## NbWS4 (space group Cm), Ta substituting for Nb (site 1 of 2), 1 in 6
r2SCAN+D3(BJ) results
substitution energy: 0.0 eV

## ordered Ge₃.₅Si₃.₅C (space group P1, #1), boron-on-carbon substitution (B_C) (next to 4 Si), 1/4 substitution
SevenNet-0 (machine-learned potential) results
substitution energy: -1.0 eV

## half-Heusler TiPtGe, ruthenium-on-germanium substitution (Ru_Ge), 1/8 substitution
vdW-DF-C09 results
remark: doubtful: it includes the strain energy of another functional's geometry
substitution energy: 4.0 eV

## In4Ga2AsSb5 (space group P3m1), Sn substituting for In (site 2 of 4), 1 in 12
DFT (LDA) results
remark: doubtful
substitution energy: 0.6 eV

## Bi3 O1 Se3 (space group P6₃/m, #176), chlorine-on-oxygen substitution (Cl_O), 1/4 substitution
SevenNet-0 (machine-learned potential) results
substitution energy: 1.0 eV

## Nb2 Re1 Se8 W1 (space group Pmm2, #25), tellurium-on-selenium substitution (Te_Se) (site 3 of 4), 1/16 substitution
DFT (PBEsol) results
remark: doubtful: it includes the strain energy of another functional's geometry
substitution energy: 0.6 eV

## Cr (space group Pm-3n), Y substituting for Cr (12-fold site), 1 in 32
hybrid DFT (HSE06) results
remark: doubtful: it includes the strain energy of another functional's geometry
substitution energy: 5.2 eV

## calcium titanate-type MgAl₂O₄, cadmium-on-magnesium substitution (Cd_Mg), 1/6 substitution
DFT (r2SCAN) results
substitution energy: 4.2 eV

## ramsdellite TiO₂, selenium-on-titanium substitution (Se_Ti), 1/8 substitution
DFT (r2SCAN) results
substitution energy: 8.4 eV

## Co5Ni3 (space group Cmmm), Mn substituting for Co (site 1 of 3), 1 in 20
DFT (r2SCAN) results
substitution energy: -0.1 eV

## La1 Mg10 Pd2 (space group Fmmm, #69), barium-on-lanthanum substitution (Ba_La), 1/4 substitution
DFT (PBEsol) results
substitution energy: 0.3 eV

## A15 Nb₃Bi, tin-on-bismuth substitution (Sn_Bi), 1/8 substitution
BEEF-vdW results
remark: doubtful: it includes the strain energy of another functional's geometry
substitution energy: -0.9 eV